the reaction MoF6(g) + 3/2 SiHCl3(g) + 3/2 H2(g) → Mo(s) + 3/2 SiF4(g) + 9/2 HCl(g) was studied in ωB97M-V with measured sublimation enthalpies (remark: this method missed its lab check), where its reaction enthalpy at 298 K equals -5.01 eV. HfO2 with the monoclinic P21/c structure and dual cation substitution by Y (6.25%) and V (6.25%) (zero external stress, random alloy modelled by one Hf28Y2V2O64 SQS) was studied in r2SCAN meta-GGA (remark: not checked against measurements), where its one third of the trace of the optical dielectric tensor equals 4.74. Within ωB97M-V//ωB97X-D3(BJ), the gas-phase dissociation CoCp(C2Me2)(CO)⁺ → Co(C2Me2)(CO)⁺ + Cp (C2Me2: 2-butyne) (remark: not checked against measurements; the double hybrid and the other functionals disagree) is found to have a dissociation energy at 0 K of 2.68 eV. Within r2SCAN+rVV10 on rescaled rev-vdW-DF2 geometries, N in-diffusion at C49-TiSi2(021) with Si termination (axes a < c < b, 1.2 N atoms/nm², from its most stable site up to 2.37 Å deep to that 2.37 to 4.73 Å deep) (remark: not checked against measurements; the real surface would probably be partly covered by its own adatoms) is found to have a ZPE-uncorrected overall barrier of 1.68 eV.